When In2Te3 (R3m, no. 160) (no spin) is calculated with r2SCAN+rVV10, the computed direct gap E_g^dir is 0.92 eV. As measured, In2Te3 (F-43m) has a smallest direct gap of 1.14 eV (298 K).

When Ga4GeLiSb3 (P-42m, no. 111) is calculated with r2SCAN+D4, the magnetic moment per atom is 0.00 μ_B/atom.

We ran r2SCAN+rVV10 on Ag3Ga2P3 (P1) and found that its cell volume per atom is 19.0 Å3/atom.

When P4Sr3W (R3c, no. 161) is calculated with DFT-r2SCAN, the magnetic moment per atom is 0.00 μ_B/atom.

When Pt2WO5 (Pm) is calculated with DFT-r2SCAN (remark: the magnetic order is undecided), the maximum local magnetic moment is 0.24 μ_B, the μ_0M_s is 0.01 T, the modulus of the electron spin polarization P(E_F) is 5 % and the min(E_non-FM) − E_FM is -3 meV per magnetic atom.

When a BeCo7Si3(11-20) slab (R3m, no. 160) is calculated with DFT-PBEsol, the surface energy is 2.35 J m-2.

We ran HSE06+D3 on CoIr2S5 (C2/c, no. 15) (remark: the magnetic order is undecided) and found that its maximum local magnetic moment is 1.11 μ_B, its μ_0M_s is 0.09 T and its min(E_non-FM) − E_FM is -1 meV per magnetic atom.

We ran DFT-HSE06 on As2Rb6S4Se3Te (Cm, no. 8) and found that its computed direct gap E_g^dir is 2.42 eV, its density is 3.36 g/cm3 and its energy above the convex hull of competing phases is 39 meV atom⁻¹.

When the (0001) surface of Si2O3F2 (R-3m) is calculated with DFT-r2SCAN, the surface energy is 0.09 J m-2.

We ran r2SCAN+rVV10 on GeMoSe5 (P-1) and found that its density is 5.16 g/cm3, its energy above the convex hull of competing phases is 47 meV atom⁻¹ and its cohesive energy per atom is 3.77 eV/atom.

When B4CN4 (Cm, no. 8) is calculated with r2SCAN+rVV10, the density is 2.33 g/cm3, the energy above the convex hull of competing phases is 40 meV atom⁻¹ and the cohesive energy per atom is 6.98 eV/atom.

We ran r2SCAN+U on ZnPdV2O6 (C2/m) (remark: the magnetic order is undecided) and found that its magnetic moment per atom is 0.21 μ_B/atom.